Simulation summary

Crystal; System; Functional; Remark; Ru-O distance in the transition state (breaking bond) [Å]; Magnitude of the transition state's imaginary frequency (rigid slab) [cm-1]; Net Bader charge on the adsorbate in the transition state [e]; Zero-point correction to the forward barrier [eV]
dissociation of adsorbed Ru(acac)3 into adsorbed Ru(acac)2 and adsorbed acac on Ru(0001); acac: acetylacetonate; rev-vdW-DF2; DFT didn't follow the whole path; 2.08; 42; -1.25; 0.01